Calculated properties

Formula	Symmetry	Case	Method	Calculated E_gap [eV]
europium hydride chloride	#129	+1% uniaxial strain along [110], other dimensions held	HSE06	2.0
cesium hexafluoroscandate	#225	-	HSE06	8.3
C4H7I2NTe2	#9	+3.6% uniaxial strain along [001], other dimensions held	r2SCAN	2.0
HfCoGa2	#63	-1% biaxial strain in the (100) plane	HSE06	0.0